- AlB2-type MgB2, lutetium at the magnesium position (Lu_Mg), 1 in every 24 substituted: SevenNet-l3i5 (machine-learned potential) substitutional energy -1.76 eV
- Ti3Se4 (P6_3/m, No. 176), rhodium at the titanium position (Rh_Ti), 1 in every 12 substituted: HSE (remark: doubtful: it includes the strain energy of another functional's geometry) substitutional energy 2.30 eV